Simulation summary

Within PBEsol, tetragonal AlGa4Sb5 (space group I-4) is found to have a volume of 28.7 Å³/atom.
Within HSE06, tetragonal Ga4Re3MnSi4 (space group I4mm) (+3% [110] uniaxial strain) is found to have a computed band gap of 0.70 eV.